Simulation summary

PBEsol ΔSCF on r²SCAN+rVV10 geometries gives a surface Pt atom (bonded to H and 9 Pt; level with the adsorbate-free surface's top heavy atom; one of 3 alike) beside the adsorbed product of the step Et* → CH2=CH2* + H* (earlier: Et is adsorbed alone) on bare Pt(111) (coverage 0.94 per nm²) (remark: the program warned about the relaxation's electronic state; the product may have lower forms) an EB(Pt 4f7/2) (EF = 0, calibrated to one experimental line) of 70.83 eV and a Pt 4f7/2 binding energy shift relative to the substrate peak of -0.23 eV.